Calculated properties

According to HSE, Cd2Nb2O7 (cadmium pyroniobate) (space group Fd-3m) has a calculated electronic band gap of 3.55 eV. According to HSE, AmAtF (space group P4/nmm) has a calculated electronic band gap of 1.97 eV. At the r²SCAN level, Rh4Zn2AlSn (space group P4/mmm) shows a calculated electronic band gap of 0.00 eV. At the r²SCAN level, RhAsP (space group P21) shows a calculated electronic band gap of 0.53 eV.